## sodium strontium yttrium selenide (NaSr$_2$YSe$_4$) (space group Cmmm)
hybrid DFT (HSE06) results
theoretical lowest direct bandgap: 2.94 eV